DFT results

formula & symmetry & system & method & resistivity–mean free path product in the basal plane [10⁻¹⁶ Ω m²] & ρλ product along [001] [10⁻¹⁶ Ω m²] \\
\hline
tetragonal Mo$_2$RuAl & P4mm & cell parameters taken from Mo$_2$RuCu & PBEsol & 9.957 & 10.84 \\
ZrAgCd2 & P4/mmm & - & r²SCAN & 8.590 & 13.74 \\